Calculated properties

## monoclinic MgO8P2V2 (space group C2/c)
r2SCAN+U results
distance between the nearest phosphorus and oxygen atoms: 1.52 angstrom
distance between the nearest vanadium and oxygen atoms: 2.04 angstrom
distance between the nearest magnesium and oxygen atoms: 2.08 angstrom

## trigonal Cl6GaHfK (space group P-31c)
r2SCAN+rVV10 results
distance between the nearest hafnium and chlorine atoms: 2.46 angstrom
distance between the nearest gallium and chlorine atoms: 3.01 angstrom
distance between the nearest potassium and chlorine atoms: 3.08 angstrom

## HfNiSi3 (space group Cmmm)
r2SCAN meta-GGA results
distance between the nearest nickel and silicon atoms: 2.15 angstrom
distance between the nearest hafnium and silicon atoms: 2.85 angstrom

## Ba5Pd2Au5 (space group C2/m)
r2SCAN meta-GGA results
distance between the nearest palladium and gold atoms: 2.76 angstrom
shortest Au–Au bond length: 2.94 angstrom
distance between the nearest barium and gold atoms: 3.25 angstrom
distance between the nearest barium and palladium atoms: 3.32 angstrom

## tetragonal La5Mg4Zn (space group P4/mmm)
r2SCAN meta-GGA results
distance between the nearest lanthanum and zinc atoms: 3.25 angstrom
distance between the nearest lanthanum and magnesium atoms: 3.43 angstrom

## orthorhombic As3Cu3Sm2 (space group Pnma)
r2SCAN meta-GGA results
distance between the nearest copper and arsenic atoms: 2.44 angstrom
distance between the nearest samarium and arsenic atoms: 2.89 angstrom

## monoclinic Mn2PdZn9 (space group C2/m)
r2SCAN meta-GGA results
distance between the nearest manganese and zinc atoms: 2.65 angstrom
shortest Zn–Zn bond length: 2.65 angstrom
distance between the nearest palladium and zinc atoms: 2.69 angstrom

## monoclinic C2H10N2O8P2Zn2 (space group C2/c)
r2SCAN+rVV10 results
distance between the nearest nitrogen and hydrogen atoms: 1.03 angstrom
distance between the nearest hydrogen and carbon atoms: 1.09 angstrom
distance between the nearest phosphorus and oxygen atoms: 1.53 angstrom
distance between the nearest zinc and oxygen atoms: 1.92 angstrom